Crystal & Case & Theory & Remark & Result \\
\hline
otherwise unpassivated Si(001)-(2×1) with Ge in the topmost layer & reaction SiHCl* → SiCl* + H* (decomposition of an adsorbed fragment; the group's H moves to a surface Ge atom that is bonded to its site) bridging neighbouring atoms of two dimers in one row (Ge and Ge), 2.36 nm² surface cell & transition-state theory on r2SCAN+rVV10 & this method missed its lab check on barriers; a state with two lone dangling bonds may have a lower, spin-polarized form & log₁₀ of the first-order rate constant for crossing the barrier from the start of the path, in s⁻¹, at 400 °C 6.3; log₁₀ of the first-order rate constant for crossing the barrier from the start of the path, in s⁻¹, at 600 °C 8.0; log₁₀ of the first-order rate constant for crossing the barrier from the start of the path, in s⁻¹, at 800 °C 9.0; log₁₀ of the first-order rate constant for crossing the barrier from the start of the path, in s⁻¹, at 1000 °C 9.7 \\
amorphous SiO$_{2}$ surface bearing 4.1 OH groups per nm² & reaction O-H* + Si2H6 → O-SiH3* + SiH4 (first ligand exchange), 1.45 nm² surface cell & transition-state theory on HSE06-D3(BJ)//r2SCAN+rVV10 & r2SCAN+rVV10 missed its lab check on barriers; one patch of a glass that a learned potential made & lg(k/s⁻¹), adsorbed state → TS, at 300 °C -4.6; lg(k/s⁻¹), adsorbed state → TS, at 400 °C -2.3 \\
clean Si(001)-2x1 with its in-plane lattice constant changed by −1.5% & reaction Si2H6(g) → SiH3* + SiH3* (dissociative adsorption; the two halves go to facing atoms of two dimer rows) at whichever two nearby dimer atoms give the lowest path (bare Si and bare Si), 2.29 nm² surface cell & transition-state theory on HSE06-D3(BJ)//r2SCAN+rVV10 & r2SCAN+rVV10 missed its lab check on barriers; a state with two lone dangling bonds may have a lower, spin-polarized form & lg(k/s⁻¹), adsorbed state → TS, at 800 °C 10.2; lg(k/s⁻¹), adsorbed state → TS, at 1000 °C 10.6 \\